DFT results

compound, space group, theory, result
ilmenite-type magnesium metagermanate, R-3, r2SCAN, electronic part of the relative permittivity at the r²SCAN level 3.38
SrNb4VO12, P1, r²SCAN+U, magnetization M 0.0 Bohr magnetons per atom
Tl3RhF6, Fm-3m, r²SCAN+rVV10, theoretical density 7.60 g/cc; signed distance to the hull of all other phases (positive above) 33 meV atom⁻¹; cohesive energy of the solid 3.73 eV/atom
Al5As3Se3, Pmm2, a thermal average over PBEsol's bands (fitted to HSE06's), electron conductivity effective mass (HSE06) 0.391 m0